α-cristobalite SiO2(101) with a single-silanol density of 4.9 nm⁻², reaction O-AlEt2* + N2H4 → O-AlEt(NHNH2)* + C2H6 (co-reactant's ligand exchange; following O-H* + AlEt3 → O-AlEt2* + C2H6; the grafted Al is bonded to one O and one OH of the surface), in-plane supercell area of 1.63 nm²; transition-state theory on HSE06-D3(BJ)//r2SCAN+rVV10 with a ωB97M-V cluster correction (remark: r2SCAN+rVV10 missed its lab check on barriers); log10 of the rate constant (s⁻¹) for reaction from the adsorbed state at 100 °C 0.4; log10 of the rate constant (s⁻¹) for reaction from the adsorbed state at 200 °C 3.0; log10 of the rate constant (s⁻¹) for reaction from the adsorbed state at 300 °C 4.6; log10 of the rate constant (s⁻¹) for reaction from the adsorbed state at 400 °C 5.7